DFT results

Compound & Case & Method & Remark & Result \\
\hline
silanol-terminated SiO$_2$(101) in the α-cristobalite structure, α$_{OH}$ = 4.9 OH/nm² (single silanols only) & reaction O-GeMe3* + O3 → O-GeMe2(OOOMe)* (oxidant's insertion; following O-H* + GeMe4 → O-GeMe3* + CH4; the grafted Ge is bonded to one O of the surface), periodic surface cell, 1.63 nm² & transition-state theory on HSE06-D3(BJ)//r2SCAN+rVV10 & not checked against measurements; one determinant describes ozone poorly & log10 of the rate of crossing the barrier in s⁻¹ (from the gas at 1 Torr, per free site, 100 °C) -12.0; log10 of the rate of crossing the barrier in s⁻¹ (from the gas at 1 Torr, per free site, 200 °C) -9.1; log10 of the rate of crossing the barrier in s⁻¹ (from the gas at 1 Torr, per free site, 300 °C) -7.2; log10 of the rate of crossing the barrier in s⁻¹ (from the gas at 1 Torr, per free site, 400 °C) -5.8; log10 of the rate constant of crossing the barrier in s⁻¹ (from the adsorbed state, 100 °C) -4.1; log10 of the rate constant of crossing the barrier in s⁻¹ (from the adsorbed state, 200 °C) -0.9 \\
Si(100)-(2×1):Cl with one Cl per dimer atom & etch step (*Si)2(*SiCl)CCl + HCl(g) → (*Si)2CHCl + *SiCl2 (HCl breaking the C-Si dimer bond; C in place of the reacting Si atom), supercell cross-section 1.18 nm² & transition-state theory on r2SCAN+rVV10 & this method missed its lab check on barriers; a lower path may exist & log10 of the rate of crossing the barrier in s⁻¹ (from the gas at 1 Torr, per free site, 25 °C) -24.2; log10 of the rate of crossing the barrier in s⁻¹ (from the gas at 1 Torr, per free site, 250 °C) -12.4; log10 of the rate of crossing the barrier in s⁻¹ (from the gas at 1 Torr, per free site, 600 °C) -6.0; log10 of the rate constant of crossing the barrier in s⁻¹ (from the adsorbed state, 25 °C) -17.9; log10 of the rate constant of crossing the barrier in s⁻¹ (from the adsorbed state, 250 °C) -5.3 \\
Ge(100)-(2×1):H with one H per dimer atom & etch step (*Ge)2Ge(OH)2 + HF(g) → (*Ge)GeF(OH)2 + *GeH (HF breaking the Ge-Ge back bond; once the site has reacted with 1 H2O), supercell cross-section 1.28 nm² & transition-state theory on HSE06-D3(BJ)//r2SCAN+rVV10 & r2SCAN+rVV10 missed its lab check on barriers & log10 of the rate of crossing the barrier in s⁻¹ (from the gas at 1 Torr, per free site, 25 °C) -21.6; log10 of the rate of crossing the barrier in s⁻¹ (from the gas at 1 Torr, per free site, 250 °C) -11.2; log10 of the rate of crossing the barrier in s⁻¹ (from the gas at 1 Torr, per free site, 600 °C) -5.5; log10 of the rate constant of crossing the barrier in s⁻¹ (from the adsorbed state, 25 °C) -19.3; log10 of the rate constant of crossing the barrier in s⁻¹ (from the adsorbed state, 250 °C) -5.3; log10 of the rate constant of crossing the barrier in s⁻¹ (from the adsorbed state, 600 °C) 2.2 \\
chlorinated α-Al$_2$O$_3$(0001) bearing 5.1 nm⁻² terminal Cl and 5.1 nm⁻² bridging OH & reaction O-H* + SiH2Cl2 → O-SiH2Cl* + HCl (first ligand exchange), slab area 1.37 nm² per cell & transition-state theory on RPBE//r2SCAN+rVV10 & r2SCAN+rVV10 missed its lab check on barriers & log10 of the rate of crossing the barrier in s⁻¹ (from the gas at 1 Torr, per free site, 100 °C) -44.5; log10 of the rate of crossing the barrier in s⁻¹ (from the gas at 1 Torr, per free site, 200 °C) -35.1; log10 of the rate of crossing the barrier in s⁻¹ (from the gas at 1 Torr, per free site, 300 °C) -28.9; log10 of the rate of crossing the barrier in s⁻¹ (from the gas at 1 Torr, per free site, 400 °C) -24.6 \\
β-Si3N4(0001) with 6.0 NH2 and 6.0 NH per nm² & reaction N-SiHCl2* + N → N-SiCl2* + NH (hydrogen abstraction by a radical; following N-H* + SiHCl3 → N-SiHCl2* + HCl; the grafted Si is bonded to one NH of the surface), 1.50 nm² cell & transition-state theory on HSE06-D3(BJ)//r2SCAN+rVV10 & not checked against measurements & log10 of the rate of crossing the barrier in s⁻¹ (from the gas at 1 Torr, per free site, 100 °C) 0.7; log10 of the rate of crossing the barrier in s⁻¹ (from the gas at 1 Torr, per free site, 200 °C) 1.6; log10 of the rate of crossing the barrier in s⁻¹ (from the gas at 1 Torr, per free site, 300 °C) 2.2; log10 of the rate of crossing the barrier in s⁻¹ (from the gas at 1 Torr, per free site, 400 °C) 2.7 \\
In-adatom-stabilized clean InN(000$\bar{1}$)-(2×2) surface & reaction CH4(g) → CH3* + H* (dissociative adsorption; CH3 goes to the In adatom and H to the N rest atom) at an adatom and the nearest rest atom (bare In and bare N), periodic surface cell, 1.30 nm² & transition-state theory on r2SCAN+rVV10 & this method missed its lab check on barriers; a spin crossing wasn't calculated & log10 of the rate of crossing the barrier in s⁻¹ (from the gas at 1 Torr, per free site, 400 °C) 3.2; log10 of the rate of crossing the barrier in s⁻¹ (from the gas at 1 Torr, per free site, 550 °C) 3.5; log10 of the rate of crossing the barrier in s⁻¹ (from the gas at 1 Torr, per free site, 700 °C) 3.9 \\
hydrogen-terminated 4H-SiC(000$\bar{1}$) with one C-H bond per top-layer C atom & etch step (*Si)3CH + CH3(g) → (*Si)3C• + CH4(g) (CH3• taking H), supercell cross-section 0.98 nm² & transition-state theory on rev-vdW-DF2//r2SCAN+rVV10 & r2SCAN+rVV10 missed its lab check on barriers; on the hexagonally stacked one of this polytype's two terraces; semilocal DFT tends to lower or remove radicals' barriers & log10 of the rate of crossing the barrier in s⁻¹ (from the gas at 1 Torr, per free site, 25 °C) 3.6; log10 of the rate of crossing the barrier in s⁻¹ (from the gas at 1 Torr, per free site, 250 °C) 3.7; log10 of the rate of crossing the barrier in s⁻¹ (from the gas at 1 Torr, per free site, 600 °C) 4.0; log10 of the rate constant of crossing the barrier in s⁻¹ (from the adsorbed state, 25 °C) 9.1 \\
clean Au(111) slab & etch step CF4(g) → CF3 (on 1 Au) + F (on 3 Au) (CF4 breaking its C-F bond), 1.16 nm^2 surface supercell & transition-state theory on RPBE//r2SCAN+rVV10 & not checked against measurements & log10 of the rate of crossing the barrier in s⁻¹ (from the gas at 1 Torr, per free site, 25 °C) -46.4; log10 of the rate of crossing the barrier in s⁻¹ (from the gas at 1 Torr, per free site, 250 °C) -24.4; log10 of the rate of crossing the barrier in s⁻¹ (from the gas at 1 Torr, per free site, 600 °C) -12.4 \\